PBEsol on HSE06 geometries predicts that the zinc-zirconium pair (ZnAl–ZrAl) in α-Al2O3 (charge -1, spin 1/2, about C1 symmetry, nucleus: O with 3 Al at 1.81 to 1.94 Å and 1 Zr at 2.10 Å, 2.1 Å from the atom with the most spin) has an isotropic ¹⁷O hyperfine constant A_iso of 2.92 MHz, a ¹⁷O anisotropic HFCC A_aniso (A∥ = A_iso + 2A_aniso) of -5.71 MHz, a C_Q(¹⁷O) of 2.16 MHz and a spin density integrated over the atom's Voronoi cell of 0.067 electrons.
r2SCAN on HSE06 geometries gives palladium at the hafnium position (PdHf) in baddeleyite-type HfO2 (charge +1, spin 1/2, about C1 symmetry, nucleus: O with 1 Pd at 2.01 Å and 2 Hf at 2.32 to 2.33 Å, with the most spin) (remark: in a test radical the isotropic part was over 25% off the all-electron value) an isotropic ¹⁷O hyperfine constant A_iso of -94.1 MHz and a ¹⁷O anisotropic HFCC A_aniso (A∥ = A_iso + 2A_aniso) of -109 MHz.
DD-PBE0 on HSE06 geometries predicts that mercury at the zirconium position (HgZr) in monoclinic ZrO2 in P2_1/c (charge -1, spin 1/2, about C1 symmetry, nucleus: O with 3 Zr at 2.15 to 2.25 Å and 1 Hg at 2.22 Å, 4.37 Å from the atom with the most spin) (remark: this charge is never the stable one) has an isotropic ¹⁷O hyperfine constant A_iso of -26.3 MHz, a ¹⁷O anisotropic HFCC A_aniso (A∥ = A_iso + 2A_aniso) of -15.2 MHz, a C_Q(¹⁷O) of -3.31 MHz and a spin density integrated over the atom's Voronoi cell of 0.091 electrons.
PBEsol on HSE06 geometries gives N on O's site next to Y on Hf's site in HfZrO4 in Pc (polar orthorhombic phase, Hf and Zr in alternate (001) planes, charge +3, spin 1/2, on the O site with 2 Hf and 1 Zr at a mean 2.11 Å, about C1 symmetry, nucleus: O with 2 Zr at 2.13 to 2.25 Å and 2 Hf at 2.13 to 2.34 Å, 2.53 Å from the atom with the most spin) an isotropic ¹⁷O hyperfine constant A_iso of -2.55 MHz, a ¹⁷O anisotropic HFCC A_aniso (A∥ = A_iso + 2A_aniso) of -3.47 MHz, a C_Q(¹⁷O) of -1.29 MHz and a spin density integrated over the atom's Voronoi cell of 0.021 electrons.